DFT results

1. underdense amorphous InGaZnO₄ of density 5.53 g/cm³, Zn atom (bonded to 6 O; to 4 O without the defect; 3.44 Å from the defect) at an O vacancy (charge +2; the missing O was bonded to 1 In and 3 Zn; nearest metals Zn at 2.1 Å, In at 2.2 Å, Zn at 2.7 Å, Zn at 2.8 Å and Ga at 3.3 Å): LAK on r²SCAN geometries (remark: such values missed their lab check; a learned potential made the glass) quadrupole coupling C_Q of ⁶⁷Zn 20.3 MHz